Calculations on γ-copper(I) chloride with B3LYP yield a high-frequency relative permittivity of 3.59. As measured, it has an electronic permittivity of 3.57 (zincblende). With PBE+D3, we obtain for DyFeO3 (dysprosium orthoferrite) in Pnma a high-frequency relative permittivity of 12.3.